First-principles data

AM05 predicts that TaSiCSn (space group R3m) has an E_f of 0.7 eV atom⁻¹.